Crystal; Space group; System; measured; Method; Remark; Result
Sn₃As₃P; I2₁3; temperature: 900, bands: hse06, carriers: holes, doping: 19; -; strained cells' levels (r2SCAN, without spin-orbit coupling); -; holes' deformation potential 1.3 eV
Sc₂WB₆ (scandium tungsten boride); P6₃/mmc; (112̄2)-oriented surface; -; r²SCAN; -; surface energy 2.80 J/m2
HfSn2Se4; Pbam; temperature: 900, bands: hse06, carriers: electrons, doping: 19; -; AMSET without the carriers' screening of phonons (r2SCAN's bands fitted to HSE06's, with spin-orbit coupling); -; "mobility of electrons at 900 K by AMSET 6 cm²/(V s); mobility of electrons at 900 K by AMSET along the second-best axis 0.0 cm²/(V s); share of polar phonons in the pure crystal's scattering of electrons at 900 K 93 %; rate at which polar phonons scatter electrons in the pure crystal at 900 K 386.7 per ps; mobility with 10¹⁹ electrons per cm³ at 900 K by AMSET 6 cm²/(V s); conductivity with 10¹⁹ electrons per cm³ at 900 K by AMSET 9 S/cm"
aluminum orthotantalate; I4₁md; -; -; HSE; -; calculated least direct gap 4.31 eV
Ag₂BeSiO₄; C222₁; -; -; r²SCAN; -; volume 11.3 Å³/atom
Ag-Al compound Ag₁₂Al₁₇; I4̄3m; -; -; r²SCAN; -; magnetic moment 0.00 μB/atom
Zn₄Se₃S; P4̄3m; -; -; r2SCANh; without LO-TO splitting; highest zone-center phonon 287 cm-1
hafnium(IV) oxide; Pc; -; HfO2 (phase not stated): formation enthalpy -271.5 kcal/mol (298 K); PBE0; -; formation energy -3.63 eV/atom
Sr3CaAl2Ir2SbAsO6; P4mm; spin-orbit: if heavy; -; Eliashberg theory (on r2SCAN's linear response, with PBEsol's spin-orbit correction); -; "superconducting temperature by isotropic Eliashberg theory 7.4 K; superconducting temperature by anisotropic Eliashberg theory in r2SCAN, with any correction for spin-orbit coupling 7.7 K; electron-phonon coupling λ 1.30; logarithmic mean energy of the phonons that couple in r2SCAN, with any correction for spin-orbit coupling 7.4 meV; Sommerfeld coefficient γ in r2SCAN, with any correction for spin-orbit coupling 21.25 mJ/(mol K²); London penetration depth without defects in r2SCAN, with any correction for spin-orbit coupling 142 nm"
LaBi2Te4I; P3m1; (0001) surface, another cut; -; r2SCAN+rVV10; -; surface energy 0.15 J/m2
Rh2As; Fm-3m; (100) surface; -; r²SCAN; -; surface energy 1.77 J/m2
Sc₂WO₆ (scandium tungsten oxide); P4₂/mnm; -; -; Boltzmann equation in r2SCAN; -; "share of the lattice thermal conductivity that is tunnelling between modes at 300 K by the Boltzmann equation in r2SCAN 6.16 %; ratio of the best direction's lattice thermal conductivity to the worst's at 300 K by the Boltzmann equation in r2SCAN 1.09; lattice thermal conductivity in its worst direction at 300 K by the Boltzmann equation in r2SCAN 9.58 W/(m K); mean width of the phonons, as a share of their frequency, at 300 K by the Boltzmann equation in r2SCAN 2.29 %; mean lattice thermal conductivity at 300 K by the Boltzmann equation in r2SCAN 10.15 W/(m K)"